Within LDA, a neutral Al-on-Mo antisite in TiMoAlC [P-6m2] (32-atom cell, from the pure elements) is found to have a defect formation energy of 1.19 eV.

Cd substituting for Ag in alpha′-Ag3In [Pm-3m] (1 in 24) was studied in PET-OMat-S (machine-learned potential), where its substitution energy equals 0.11 eV.

Within LAK, In substituting for Ge in Sn2Si5Ge [P3m1] (1 in 4) (remark: doubtful) is found to have a density of states within about 0.4 eV of the Fermi level of 0.102 states/eV per atom.

Within PBEsol, NbTaScLuO8 [P2] is found to have a volume of 11.9 Å³ per atom.